Simulation summary

r2SCAN + spin-orbit coupling run on Sn5TeSe4 [C2/m], electrons (remark: The undoped crystal's own electrons and holes change the coefficient by 10 μV/K or more up to 10¹⁸ per cm³ at 300 K, up to 10¹⁹ at 600 K and up to 10²⁰ at 900 K, and the second set's often at heavier doping and lower temperature too. Those values hang on the gap, and on giving electrons and holes the same relaxation time. r2SCAN usually makes a gap too narrow. HSE06 gives these bands a gap of 0.14 eV) finished: thermoelectric power (TEP) at 300 K with doping of 1e+21 per cubic centimetre = -34 uV/K
r2SCAN run on LaYCo₈B₂ [P6/mmm, hexagonal] finished: Fermi-level spin polarization = -43 %
r2SCAN run on TiVAl [P6₃/mmc, hexagonal] finished: mean spins by Hirshfeld partitioning (V) = 1.97 μB
r2SCAN run on Zr3RuGa3Ge2 [P-62m] finished: G-modulus = 38.0 GPa, Young's modulus = 104 GPa, universal anisotropic index = 2.0
r2SCAN + spin-orbit coupling run on NbFeCoIn [F4̄3m, cubic] finished: m_L(Fe) with spins along the c direction = 0.046 Bohr magnetons
r2SCAN run on Cs₂Na(CO₃)₂ [R3̄m, rhombohedral] finished: Curie temperature (Tc) = 20 K, T_MF = 137 K, T_CW = 137 K, spin wave (SW) bandwidth W_SW = 627 meV, spin-wave exchange stiffness D = 80 meV Å², exchange stiffness coefficient = 0.18 pJ/m
r2SCAN run on Li3AuO2 [P42/mnm] finished: V_zz at the Au nucleus = -49.8 ×10²¹ V/m², EFG asymmetry parameter η at the Au site = 0.07, modulus of the gold nuclear quadrupole coupling e²Qq/h = 658 MHz, max. NQR freq. (Au) = 329 MHz
r2SCAN run on Rh₅IrPt₂ [I4/mmm, tetragonal], 193Ir Mössbauer resonance finished: QS(Ir) = -0.58 mm/s, V_zz at the Ir nucleus = -3.75 ×10²¹ V/m², EFG asymmetry parameter η at the Ir site = 0.00
DD-RSH-CAM run on Ag₂Cd₃P₁₀ [R3m, rhombohedral], Hᵢ finished: transition level (+/-) above E_v = 0.99 eV, transition level (+/-) below E_c = 0.48 eV
HSE06 + spin-orbit coupling run on Ag₂HgGeO₄ [Fmm2, orthorhombic] finished: intrinsic a-axis conductivity normalised by the relaxation time τ at 600 K = 0.0033 ×10¹⁸ per Ω m s, intrinsic a-axis conductivity normalised by the relaxation time τ at 900 K = 0.084 ×10¹⁸ per Ω m s, intrinsic σ/τ along b at 600 K = 0.0060 ×10¹⁸ per Ω m s, intrinsic σ/τ along b at 900 K = 0.15 ×10¹⁸ per Ω m s, intrinsic c-axis conductivity per unit relaxation time (σ_c/τ) at T = 600 K = 0.0032 ×10¹⁸ per Ω m s, intrinsic c-axis conductivity per unit relaxation time (σ_c/τ) at T = 900 K = 0.083 ×10¹⁸ per Ω m s
r2SCAN run on YAuAl₄Ge₂ [R3̄m, rhombohedral] finished: V_zz at the Au nucleus = 7.72 ×10²¹ V/m², EFG asymmetry parameter η at the Au site = 0.00, modulus of the gold nuclear quadrupole coupling e²Qq/h = 102 MHz, max. NQR freq. (Au) = 51.1 MHz
r2SCAN+rVV10 with HSE06 band edges run on Sr₃ScP₃ [P2₁/c, monoclinic], V_Sc finished: zero-phonon energy for electron capture at a centre of charge +3 = 1.32 eV
r2SCAN run on Li₂AgNpSe₄ [P2/m, monoclinic] finished: 4d orbital population per Ag atom (occupied states) = 9.7, E_F-referenced center of mass of the occupied Ag 4d partial DOS = -3.85 eV, 6d orbital population per Np atom (occupied states) = 2.3, 5f orbital population per Np atom (occupied states) = 4.0, E_F-referenced center of mass of the occupied Np 5f partial DOS = -1.10 eV, 4p orbital population per Se atom (occupied states) = 4.7
r2SCAN + spin-orbit coupling run on Ba₅Nb₂O₉(O₂) [C2/c, monoclinic], electron transport finished: thermoelectric power (TEP) at 300 K with doping of 1e+18 per cubic centimetre = -606 uV/K, thermoelectric power (TEP) at 300 K with doping of 1e+19 per cubic centimetre = -407 uV/K, thermoelectric power (TEP) at 300 K with doping of 1e+20 per cubic centimetre = -211 uV/K, thermoelectric power (TEP) at 300 K with doping of 1e+21 per cubic centimetre = -63 uV/K
r2SCAN run on Sc₂IrAu [P4/mmm, tetragonal], 193Ir Mössbauer resonance finished: QS(Ir) = 0.17 mm/s, V_zz at the Ir nucleus = 1.09 ×10²¹ V/m², EFG asymmetry parameter η at the Ir site = 0.36
r2SCAN + spin-orbit coupling run on ScCoP [P6̄2m, hexagonal] finished: MCA constant = -0.24 MJ/m³, magnetocrystalline anisotropy (MCA) = -0.062 meV per magnetic atom
r2SCAN run on TiCo₂Pt [P4/mmm, tetragonal] finished: EFG asymmetry parameter η at the Co site = 0.11
r2SCAN run on Ag₂CdF₆ [P1̄, triclinic] finished: energy above the convex hull = 48 meV atom⁻¹
r2SCAN run on MgPd3Au3 [P63/m] finished: EFG asymmetry parameter η at the Pd site = 0.36
r2SCAN+rVV10 run on hexagonal InN(0001)A/rhombohedral RbHoS₂(0001) finished: interfacial work of separation = 0.42 J m⁻², shortest nearest-neighbour distance across the interface = 2.78 Å
HSE06 with a spin-orbit shift run on vertical BiOI/GaGeTe heterostructure of monolayers finished: theoretical E_g(GaGeTe) = 1.585 eV, theoretical E_g(BiOI) = 1.938 eV
r2SCAN run on PtCuAgAu [P4mm, tetragonal] finished: V_zz at the Pt nucleus = 4.72 ×10²¹ V/m², EFG asymmetry parameter η at the Pt site = 0.00
r2SCAN run on Nb₁₄IrPt [Cmmm, orthorhombic], 193Ir Mössbauer resonance finished: QS(Ir) = 4.26 mm/s, V_zz at the Ir nucleus = 27.4 ×10²¹ V/m², EFG asymmetry parameter η at the Ir site = 0.23
r2SCAN run on Pd2PtAg [R-3m] finished: V_zz at the Pt nucleus = -3.50 ×10²¹ V/m², EFG asymmetry parameter η at the Pt site = 0.00